First-principles data

wurtzite GaN with 25% Sr and 25% Ge on the cation sublattice, cell and ions relaxed to zero stress, one Ga₂₄Sr₁₂Ge₁₂N₄₈ SQS cell, single ferroelectric domain
functional: r2SCAN+rVV10
remark: not checked against measurements; the gap is narrow, which makes responses unsure
elastic stiffness constant C11: 201 GPa
elastic stiffness constant C12: 105 GPa
elastic stiffness constant C13: 85 GPa
elastic stiffness constant C33: 227 GPa
elastic stiffness constant C44: 57 GPa

excess fluorine atom in a-WSi₂, in one cell, at the most stable site, with nearby atoms Si 1.68, Si 2.22, W 2.81 Å away
functional: r2SCAN
remark: a learned potential made the glass
F vibrational frequency (frozen host, lowest of three modes): 192 1/cm
middle of the three F normal-mode frequencies in a rigid host: 219 1/cm
highest of the three F vibrational frequencies with host atoms fixed: 515 1/cm

cubic BN in F4̄3m, No. 216, Co_B center
functional: G₀W₀@r2SCAN + r2SCAN relaxation energies
remark: less sure for a partly filled d or f shell; the host's gap may be too narrow; not converged with the cell's size; not checked against measurements
transition level ε(2+/+) measured from the VBM: 0.72 eV

Cu3Al in Pmmn, Cu-Al divacancy, with the a axis shorter than b
functional: PBEsol + transition-state theory with r2SCAN vibrations
remark: the same calculation in r2SCAN missed its lab check on diffusion in compounds; its lowest form is 2 × Cu vacancy plus Cu on Al's site; a lower path may exist
lg D of the migrating defect in the [100] direction (a axis), D in cm² s⁻¹, 300 °C: -11.6

PSG with a cation fraction P/(P + Si) of 1/9 (model Si₃₂P₄O₇₄), one He atom, at the migration bottleneck of one glass model, inside a ring with 9 Si, 1 P and 10 O members, centred 2.21 Å from the nearest atom before gas insertion, tightest contact 2.41 Å from guest He to host O
functional: rev-vdW-DF2 on r2SCAN+rVV10 geometries
remark: not checked against measurements; the glass is a bond-switching model
energy barrier for permeation from the gas phase to the highest saddle point on the most favourable path through the glass: 0.23 eV
migration barrier from the lowest-energy site to the highest saddle point on the most favorable path through the glass: 0.31 eV

m-HfO₂, nearest-neighbor Al_Hf–Liᵢ pair, lowest-energy configuration for each charge state
functional: r2SCAN
remark: not checked against measurements
relaxation volume in charge state 0: -2.3 Å³
formation energy sensitivity to equibiaxial tensile strain in the (001) plane for the defect with charge 0, ∂E_form/∂ε: 146 meV/%
slope of defect formation energy vs. axial tensile strain, uniaxial stress in the [100] direction, q = 0: 17 meV/%

Al substituting for Ru at the Σ9 (221)[1-10] symmetric tilt grain boundary in CsCl-type RuAl, substituting for Ru 2.9 Å from the boundary plane, one antisite atom per 0.80 nm²
functional: r2SCAN
remark: not checked against measurements
segregation energy from substitutional solution in the RuAl bulk (negative when the solute is bound): -0.67 eV

CH₄ on Ir(211)
functional: r2SCAN+rVV10//rev-vdW-DF2
remark: the same calculation in rev-vdW-DF2 missed its lab check on binding energies
harmonic Gibbs free energy of adsorption at 10 Pa and 200 °C: 0.54 eV
harmonic Gibbs free energy of adsorption at 10 Pa and 300 °C: 0.72 eV
harmonic Gibbs free energy of adsorption at 10 Pa and 400 °C: 0.90 eV

a-InZnO (In:Zn = 1:1), O atom (bonded to 1 In and 3 Zn; 2.91 Å from the defect) at an O vacancy holding one H (charge +1; as H on metal; the missing O was bonded to 3 In and 1 Zn; nearest metals Zn at 1.9 Å, In at 2.2 Å, In at 2.6 Å, In at 2.7 Å and Zn at 2.7 Å)
functional: LAK on r2SCAN geometries
remark: such values missed their lab check; a learned potential made the glass
nuclear quadrupole coupling constant C_Q of ¹⁷O: 1.38 MHz

the transition state of the gas-phase protolysis BBr3 + N2H4 → BBr2NHNH2 + HBr, singlet path
functional: ωB97X-D3(BJ)
magnitude of the imaginary vibrational frequency: 492 1/cm
Hirshfeld partial charge summed over the first reactant's atoms: -0.28 e

gas-phase reaction SnH3(NEtMe) → SnH3(NHMe) + C2H4
functional: ωB97M-V//PBE0-D3(BJ)
remark: not checked against measurements
ΔH_298K for the reaction: 78.3 kJ mol⁻¹
ΔGr at 298 K and 1 bar: 29 kJ mol⁻¹
ΔGr at 500 K and 1 bar: -5 kJ mol⁻¹
ΔGr at 700 K and 1 bar: -39 kJ mol⁻¹

bare Co(0001) surface, Si atom (in C2H6Si; bonded to 2 C, and to 2 Co of the surface) of the adsorbed product of the step SiMe3* → SiMe2* + Me* (earlier: SiMe3(NMe2) dissociates at its bond to NMe2), at a coverage of 1.19/nm²
functional: PBEsol ΔSCF on r2SCAN+rVV10 geometries
remark: not checked against measurements; the product may have lower forms
core-level Si 2p3/2 binding-energy shift (relative to Si bonded to N and 3 C in gaseous SiMe3(NMe2), after adding the adsorbate-free surface's work function): -1.46 eV

cubic Rh in Fm3̄m, No. 225, self-supporting film (orientation (111), thickness 1.76 nm), thickness: 8 atomic layers, adsorbate: O (ordered, top side only), coverage: 8 atoms/nm²
functional: r2SCAN
remark: magnetic here, unlike the bulk, perhaps spuriously
adsorbate height h_O measured from the film's topmost atom: 1.16 Å
smallest O adatom–Rh nearest-neighbour separation: 1.96 Å

the reaction TaF5* → TaF4* + F* on Al-terminated Al3Ta(110)
functional: harmonic transition-state theory on rev-vdW-DF2
remark: this method missed its lab check on barriers
log10 kf(200 °C) in s⁻¹: 11.8
log10 kf(300 °C) in s⁻¹: 12.0
log10 kf(400 °C) in s⁻¹: 12.1
log₁₀(k_−1/s⁻¹), reverse step, per site with θ = 1 for each reacting adsorbate, T = 300 °C: 9.9
log₁₀ of the surface reaction probability per collision from the gas phase at 300 °C: 0.0

formation of neutral [SrF(OH)(H₂O)₆] and H⁺ from the [SrF(H₂O)₇]⁺ cation in water
functional: r2SCAN-D4/SMD//B3LYP-D4 with no outer waters and a literature proton hydration energy
remark: the same calculation in ωB97M-V/SMD missed its lab check; the method's mean absolute error on like measurements is 4.0 log units
dissociation constant (pKa, 25 °C): 16.5

gaseous MgF2, name: magnesium difluoride
functional: B2GP-PLYP-D3(BJ)//ωB97X-D3(BJ)
first vertical ionization energy: 13.55 eV